PBEsol (partly with r²SCAN force constants) + T-matrix and Boltzmann transport run on zincblende GaSb, silicon incorporated on the gallium sublattice (Si_{Ga}), BTE-RTA, T = 300 K, q = +1, n_def = 1e20 cm⁻³, carrier-phonon scattering not included (remark: the same calculation in r2SCAN missed its lab check on dopants that give free carriers; the defect's scattering is probably a little low; the host's gap nearly or wholly closes in this functional) finished: frequency below which phonons carry 50% of the heat = 1.1 THz, phonon mean free path (MFP) at which cumulative κ reaches 50% of the total = 480 nm
PBE0-D3(BJ) on r²SCAN+rVV10 geometries run on amorphous Si3N4, reaction Si-N + HF → Si-F + H-N of one molecule with one Si-N bond, at one 1.78 Å bond picked for a low transition state, with the attacked Si bonded to 4 N, and the leaving N to 3 Si at angles of 116° and 125° to the bond (remark: a learned potential made the glass; the attacked bond doesn't fully break) finished: calculated E_g(Γ) at the transition state = 5.08 eV, calculated zone-center band gap of the reacted supercell = 4.63 eV
LAK ΔSCF on r²SCAN geometries run on monoclinic HfO2(010) between W(110) electrodes with 5.6 more O per nm², O atom (bonded to 1 Al at 1.89 Å, 1 W at 2.01 Å and 1 Hf at 2.09 Å; bonded to the added Al; 2.0 Å into the monoclinic HfO2(010) from the electrode's outer plane) at Al on Hf's site (3.0 Å into the monoclinic HfO2(010) from the electrode's outer plane) in a stack (remark: atoms' shifts narrowly missed their lab check; one small model of the interface; the shift's zero is unsure by a few tenths of an eV) finished: O 1s binding energy minus its mean over atoms 3 to 5.5 Å from the metal in monoclinic HfO2(010) without the defect = -1.02 eV
optB88-vdW//rev-vdW-DF2 run on CH adsorbed on Rh(111) already carrying 2.0 CN adsorbates per square nanometre, slab area 1.01 × 10⁻¹⁴ cm² per cell (remark: the same calculation in rev-vdW-DF2 missed its lab check on clean surfaces) finished: E_f (vs. CH4(g), H2(g)) = 0.69 eV, change in adsorption energy relative to the clean surface (positive = weaker binding) = 0.03 eV